Calculated properties

CaYbNi4Ge2 (P-6m2) by DFT-r2SCAN → Ni–Ge nearest-neighbor distance 2.37 Å, Yb–Ni nearest-neighbor distance 2.75 Å, Ca–Ni nearest-neighbor distance 2.86 Å
FrLuPo2 (R-3m) by r²SCAN+rVV10 → principal component of the electric field gradient at the francium site -26.9 ×10²¹ V/m², asymmetry parameter η of the Fr EFG tensor 0.00, principal component of the electric field gradient at the lutetium site 0.20 ×10²¹ V/m², asymmetry parameter η of the Lu EFG tensor 0.00, modulus of the lutetium nuclear quadrupole coupling e²Qq/h 16.9 MHz, position of the highest-frequency peak in the lutetium NQR spectrum 3.61 MHz
VFe3Al2 (Cmmm) by DFT-r2SCAN → net magnetization 0.00 μ_B/atom
Sc6P3SeS2 (C2/m) by DFT-r2SCAN → absorptive part of the interband relative permittivity at 0.5 eV 3.4, absorptive part of the interband relative permittivity at 0.75 eV 2.9, absorptive part of the interband relative permittivity at 1 eV 6.3, absorptive part of the interband relative permittivity at 1.25 eV 3.0, absorptive part of the interband relative permittivity at 1.5 eV 2.2, absorptive part of the interband relative permittivity at 2 eV 4.1